Calculated properties

YLuAu6 (space group Pmm2) | optPBE-vdW | formation energy -0.75 eV/atom
Ag2GaSnSe4 (space group I-4, #82), Mn substituting for Ag (site 1 of 2), substituted fraction x = 1/10 | MACE-MPA-0 (machine-learned potential) | substitution energy -0.21 eV
RhCu5 (space group R32, #155), neutral vacant Cu site (next to 10 Cu and 2 Rh), supercell size: 24 atoms | LDA | density of states within about 0.4 eV of the Fermi level 0.548 states/eV per atom
Ti5Ni3 (space group P4/mmm), Mn substituting for Ti (14-fold site), 1 in 20 | HSE06 | density of states within about 0.4 eV of the Fermi level 0.646 states/eV per atom